DFT results

| Formula | System | Method | Remark | Ionic polarization calculated from formal charges [μC/cm²] |
|---|---|---|---|---|
| Hf-substituted perovskite BaTiO$_{3}$ (5 Hf on Ti sites per 8 formula units) | one quasi-random cell, stress-free, space group Amm2, pseudocubic axes a ≤ b ≤ c | PBEsol | not checked against measurements; the cell is polar, so this may be a frozen ferroelectric's response; its symmetry isn't settled; includes local shifts around the defects | 10.2 |
| Sr$_{3}$Ti$_{2}$O$_{7}$ (Ruddlesden-Popper) | (001) film at +2% biaxial strain, space group Cmc21, the ideal Ruddlesden-Popper cell's axes a ≤ b | PBEsol | not checked against measurements; functionals give different space groups; the cell is polar, so this may be a frozen ferroelectric's response | 15.8 |